First-principles data

Task: estimate the PBEsol+U+V (U and V by linear response) result for rhombohedral V2O3 (element: V).
Answer: maximum atomic moment m_max within PBEsol+U+V 1.50 μB

Task: estimate the PBEsol+U+V (U and V by linear response) result for Ca2FeTaO6 (R3) (element: Fe).
Answer: maximum atomic moment m_max within PBEsol+U+V 3.92 μB

Q: What does PBEsol+U+V (U and V by linear response) give for delafossite CuCoO2 (element: Co)?
A: The maximum atomic moment m_max within PBEsol+U+V is 0.00 μB.